DFT results

Calculations on Bi_P in cubic ordered Ga₀.₂₅Al₀.₇₅P [P-43m, No. 215] (alloy with an ordered atomic arrangement) with HSE06 yield a distance from the Bi atom to its nearest neighbour, Al (charge +1) of 2.64 Å, a displacement of the Bi atom from the lattice site (charge +1) of 0.10 Å, a distance from the Bi atom to its nearest neighbour, Al (charge 0) of 2.60 Å and a displacement of the Bi atom from the lattice site (charge 0) of 0.03 Å.